First-principles data

## FeRhO3 [R3c]
r²SCAN+U results
mass density: 6.61 g/cm³

## CSb3 [P321]
r²SCAN+rVV10 results
mass density: 6.00 g/cm³
ΔE vs. competing phases: 19 meV atom⁻¹
atomization energy per atom: 4.01 eV/atom
density of states at the Fermi energy: 0.06 per eV per atom

## In2C [Pma2], nonmagnetic calculation
DFT (r2SCAN) results
mass density: 6.12 g/cm³
atomization energy per atom: 4.10 eV/atom
density of states at the Fermi energy: 0.326 per eV per atom

## Y2FeS4 [Fd-3m]
r²SCAN+rVV10 results
mass density: 3.67 g/cm³
ΔE vs. competing phases: 89 meV atom⁻¹
atomization energy per atom: 5.50 eV/atom

## RhTaMoO7 [P21/c]
r²SCAN+rVV10 results
mass density: 7.23 g/cm³
ΔE vs. competing phases: 33 meV atom⁻¹
atomization energy per atom: 6.16 eV/atom

## A15 Nb3Si [Pm-3n]
DFT (r2SCAN) results
mass density: 7.69 g/cm³
ΔE vs. competing phases: 84 meV atom⁻¹
atomization energy per atom: 6.40 eV/atom
density of states at the Fermi energy: 1.30 per eV per atom
measured: Nb3Si (Ti3P type, P42/n): density 7.53 g/cm³

## Zr(HPO4)F2 [P-1]
r²SCAN+rVV10 results
mass density: 3.58 g/cm³
ΔE vs. competing phases: 45 meV atom⁻¹
atomization energy per atom: 5.66 eV/atom

## Sc3AsO6 [P21/c]
r²SCAN+rVV10 results
mass density: 3.59 g/cm³
ΔE vs. competing phases: 37 meV atom⁻¹
atomization energy per atom: 6.51 eV/atom

## K2ReCl2F4 [P-1]
DFT (r2SCAN) results
mass density: 3.72 g/cm³
ΔE vs. competing phases: 20 meV atom⁻¹
atomization energy per atom: 4.06 eV/atom

## GaGeSi2N5 [P21/m]
DFT (r2SCAN) results
mass density: 4.41 g/cm³
atomization energy per atom: 5.19 eV/atom

## La2Cr2O5 [P42/m]
r²SCAN+U results
mass density: 6.10 g/cm³
ΔE vs. competing phases: 139 meV atom⁻¹

## BiNbSb2Te6 [C2/m]
r²SCAN+rVV10 results
mass density: 6.64 g/cm³
ΔE vs. competing phases: 96 meV atom⁻¹
atomization energy per atom: 3.19 eV/atom
density of states at the Fermi energy: 0.14 per eV per atom

## Ba2MgTeS2 [Pnma]
DFT (r2SCAN) results
mass density: 4.37 g/cm³
ΔE vs. competing phases: 56 meV atom⁻¹
atomization energy per atom: 4.34 eV/atom

## In2WO3 [Cmcm]
DFT (r2SCAN) results
mass density: 7.11 g/cm³
atomization energy per atom: 5.07 eV/atom
density of states at the Fermi energy: 0.18 per eV per atom

## BeGa2GeN4 [P3m1]
DFT (r2SCAN) results
mass density: 5.45 g/cm³
ΔE vs. competing phases: 170 meV atom⁻¹
atomization energy per atom: 4.60 eV/atom

## Li2Pd2H [Cmce]
DFT-PBEsol results
mass density: 6.86 g/cm³
ΔE vs. competing phases: 27 meV atom⁻¹
density of states at the Fermi energy: 0.23 per eV per atom

## Th2ScP2ON [R3m]
DFT (r2SCAN) results
mass density: 7.37 g/cm³
ΔE vs. competing phases: 29 meV atom⁻¹
atomization energy per atom: 6.64 eV/atom

## SrMg5Ge3 [P63/mmc]
DFT (r2SCAN) results
mass density: 3.07 g/cm³
ΔE vs. competing phases: 269 meV atom⁻¹
atomization energy per atom: 2.62 eV/atom
density of states at the Fermi energy: 0.36 per eV per atom

## SrTiInSi2 [Pnma]
DFT (r2SCAN) results
mass density: 4.47 g/cm³
ΔE vs. competing phases: 287 meV atom⁻¹
atomization energy per atom: 3.99 eV/atom
density of states at the Fermi energy: 0.40 per eV per atom

## ZrMo2N4 [P-31m]
DFT (r2SCAN) results
mass density: 7.08 g/cm³
ΔE vs. competing phases: -39 meV atom⁻¹
atomization energy per atom: 6.17 eV/atom
density of states at the Fermi energy: 0.02 per eV per atom

## Ba3FeWN5 [Pnma]
DFT (r2SCAN) results
mass density: 5.78 g/cm³
ΔE vs. competing phases: 156 meV atom⁻¹
atomization energy per atom: 5.05 eV/atom

## ZnAl14P16 [I-42m]
DFT (r2SCAN) results
mass density: 2.49 g/cm³
ΔE vs. competing phases: 159 meV atom⁻¹
atomization energy per atom: 3.97 eV/atom

## Mn3InAl5 [Amm2]
DFT (r2SCAN) results
mass density: 4.84 g/cm³
ΔE vs. competing phases: 56 meV atom⁻¹
atomization energy per atom: 3.53 eV/atom
density of states at the Fermi energy: 0.37 per eV per atom

## Sc2SiSe5 [C2/m]
r²SCAN+rVV10 results
mass density: 4.36 g/cm³
ΔE vs. competing phases: 28 meV atom⁻¹
atomization energy per atom: 4.74 eV/atom